Simulation summary

We ran DFT (PBEsol) on rhombohedral elemental bismuth (#166) (remark: doubtful) and found that its density of electronic states g(E) within roughly 0.2 eV on either side of the Fermi level is 0.081 states/eV per atom.
We ran DFT (PBEsol) on Ti2VC2N (#107) and found that its volume is 9.3 Å^3/atom.
We ran MEAM (force field) on PtNi6 (C2/m) and found that its arithmetic mean of the Voigt and Reuss shear moduli is 79.55 GPa, its Hill Young's modulus EH is 210.4 GPa, its Hill-averaged Poisson ratio is 0.323, its longitudinal sound velocity vl (polycrystalline) is 5.210 km s⁻¹, its aggregate shear-wave velocity VS is 2.666 km s⁻¹ and its Debye temperature derived from elastic moduli is 392.8 K.
We ran DFT (PBEsol) on Ti2VCN2 (Immm) and found that its volume is 9.2 Å^3/atom.
When the A-type yttrium sesquioxide (11-20) surface (#164) (film thickness 5.5 Å) is calculated with DFT (PBEsol), the mean nearest-neighbour (NN) spacing is 2.172 angstrom, the slab thickness between the outermost nuclei is 3.890 angstrom and the shortest interatomic contact is 2.082 angstrom.
We ran DFT (r2SCAN) on the distorted 1T-niobium(IV) telluride (010) surface (film thickness 5.5 Å) and found that its density of electronic states g(E) within roughly 0.4 eV on either side of the Fermi level is 0.549 states/eV per atom.
We ran PBE+D3(BJ) on the Sb(Nb) defect in NbMo3Se8 (#187) (1 of 4 replaced) and found that its unit cell dimension a is 3.328 angstrom, its unit-cell edge length c is 25.45 angstrom, its average bond length at the dopant site (6 nearest neighbors) is 2.736 angstrom and its lattice volume change on a per-atom basis is 1.396 %.
We ran DFT (PBEsol) on the O(i)^0 defect in wurtzite magnesium monosulfide (+1.6% biaxial strain in the (0001) plane, 36-atom supercell) and found that its greatest distance moved by any host atom is 0.666 angstrom.